Computed values

At the LAK + Boltzmann transport with a constant mean free path level, Be12 Co1 (I4/mmm, No. 139) (after r2SCAN structural relaxation) (remark: the same calculation in r2SCAN missed its lab check) shows an ordinary Hall coefficient R<sub>0</sub> at 295 K in a weak field parallel to a (negative for electron-like carriers) of 5.01 ×10⁻¹⁰ m³/C, an ordinary part of the weak-field Hall coefficient at 295 K for H//c (R<sub>H</sub> < 0 if electron-like) of -4.68 ×10⁻¹⁰ m³/C and a low-field ordinary Hall constant at 295 K, averaged over field directions (positive if hole-like) of 1.78 ×10⁻¹⁰ m³/C.